Computed values

Q: What does rev-vdW-DF2 give for Cu<sub>2</sub>GaBS<sub>4</sub> in #82 (uniaxial strain ε = +1.5% along [100])?
A: The volume is 16 Å³ per atom.

Q: What does DFT (PBEsol) give for In<sub>2</sub>TiF<sub>6</sub> in #12 ([001], [010] shear strain component = +4.5%)?
A: The mean distance to the nearest neighbour is 2.014 Å, the shortest distance from Ti to its first shell of neighbours is 1.863 Å and the longest distance from Ti to its first shell of neighbours is 1.906 Å.